transition-state theory on ωB97M-V//r2SCAN+rVV10 predicts that the reaction SiCl2(g) + H* → SiHCl2* (insertion in a surface bond) at a surface Si atom on H-covered Si(001)-2×1, strained by +1.5% in its plane (2.44 nm² cell) (remark: not checked against measurements) has a log10 of the surface reaction rate constant in s⁻¹, starting from the adsorbed state, at 800 °C of 8.4 and a log10 of the surface reaction rate constant in s⁻¹, starting from the adsorbed state, at 1000 °C of 9.0.